{"formula": "oxygen vacancy with incorporated fluorine near the interface between amorphous HfO2 and the amorphous Al2O3 beneath it", "case": "0.1 angstroms inside the Al2O3 (amorphous) from interface 1", "xc": "hybrid DFT (HSE06)", "remark": "one site in one model; includes a wider rearrangement of the stack; not checked against measurements", "binding energy of F relative to a free F atom (positive if bound), Fermi level at the CBM of amorphous HfO2 [eV]": 4.78}